Formula & System & Method & Remark & Result \\
\hline
Zn substituting for one Si atom in the outermost atomic layer of Si-terminated PtSi(011) & indexed with b < a < c & BEEF-vdW on rescaled rev-vdW-DF2 geometries & the same calculation in rev-vdW-DF2 missed its lab check on pure metals & E_sub (Zn replacing Si, solid Zn and Si as references) -0.27 eV; seg. energy (ref. like site at depth 5.1 Å, negative favors this site) -0.13 eV \\
Al substituting for Ti in amorphous TiB2 & sample mean, one value per site & r2SCAN & not checked against measurements; a learned potential made the glass & E_f of the substitutional defect relative to bulk Al and bulk Ti 2.01 eV \\
Mg in place of one Si atom 6.1 Å below the Si-terminated CoSi2(111) surface & - & RPBE on rescaled rev-vdW-DF2 geometries & the same calculation in rev-vdW-DF2 missed its lab check on pure metals; the thin clean slab is slightly more stable with its upper planes slid & E_sub (Mg replacing Si, solid Mg and Si as references) 1.23 eV \\
substitutional Ga at a lattice site 0.8 Å below the stepped Ru(10-15) surface & - & BEEF-vdW on rescaled rev-vdW-DF2 geometries & the same calculation in rev-vdW-DF2 missed its lab check on pure metals & substitution energy of Ga for Ru (Ga referenced to gas-phase GaH3 minus 3/2 H2, Ru to solid Ru) -2.68 eV; seg. energy (ref. like site at depth 3.9 Å, negative favors this site) -1.18 eV \\
Sb in place of one Si atom 3.1 Å below the Si-terminated C54-TiSi2(111) surface & axes a < b < c & RPBE on rescaled rev-vdW-DF2 geometries & the same calculation in rev-vdW-DF2 missed its lab check on pure metals; the clean surface is partly reconstructed & substitution energy of Sb for Si (Sb referenced to gas-phase SbH3 minus 3/2 H2, Si to solid Si) 0.22 eV; seg. energy (ref. like site at depth 4.4 Å, negative favors this site) -0.03 eV \\
O in place of one Al atom 4.7 Å below the Al-terminated θ-CuAl2(001) surface & O relaxes off the site & BEEF-vdW on rescaled rev-vdW-DF2 geometries & the same calculation in rev-vdW-DF2 missed its lab check on pure metals & ΔE for host + H2O(g) → host with O replacing one Al + H2(g) + Al(s) -0.45 eV \\
Ag substituting for one Si atom in the outermost atomic layer of Si-terminated IrSi(011) & indexed with b < a < c & rev-vdW-DF2 & this method missed its lab check on pure metals & E_sub (Ag replacing Si, solid Ag and Si as references) 1.89 eV \\
one Br atom filling a single Sc vacancy 0.2 Å beneath the Al/Sc-terminated (111) facet of Al3Sc & relaxed Br position: off-site & r2SCAN+rVV10 on rescaled rev-vdW-DF2 geometries & the same calculation in rev-vdW-DF2 missed its lab check on pure metals & Br_Sc defect formation energy with chemical potentials fixed by gas-phase HBr minus ½ H2 for Br and the elemental solid for Sc 0.73 eV; seg. energy (ref. like site at depth 4.9 Å, negative favors this site) -4.37 eV \\
Cl in place of one Si atom 3.0 Å below the Co/Si-terminated CoSi(100) surface & - & RPBE on rescaled rev-vdW-DF2 geometries & the same calculation in rev-vdW-DF2 missed its lab check on pure metals; the clean slab may be magnetic & Cl_Si defect formation energy with chemical potentials fixed by gas-phase HCl minus ½ H2 for Cl and the elemental solid for Si 5.15 eV \\
P in place of one Si atom in the top plane of the Mo/Si-terminated tetragonal MoSi2(110) surface & - & BEEF-vdW on rescaled rev-vdW-DF2 geometries & the same calculation in rev-vdW-DF2 missed its lab check on pure metals & substitution energy of P for Si (P referenced to gas-phase PH3 minus 3/2 H2, Si to solid Si) -0.28 eV; seg. energy (ref. like site at depth 4.5 Å, negative favors this site) -0.30 eV \\
single W-for-Rh substitution in the uppermost atomic plane of Rh(110) & - & r2SCAN+rVV10 on rescaled rev-vdW-DF2 geometries & the same calculation in rev-vdW-DF2 missed its lab check on pure metals & E_sub (W replacing Rh, solid W and Rh as references) -0.42 eV; seg. energy (ref. like site at depth 5.2 Å, negative favors this site) 0.66 eV \\
S_Si in NiSi2(111) (Si termination, depth 1.4 Å) & - & BEEF-vdW on rescaled rev-vdW-DF2 geometries & the same calculation in rev-vdW-DF2 missed its lab check on pure metals; metastable, as the impurity lies lower away from the site & ΔE for host + H2S(g) → host with S replacing one Si + H2(g) + Si(s) 1.47 eV; seg. energy (ref. like site at depth 4.6 Å, negative favors this site) 0.16 eV \\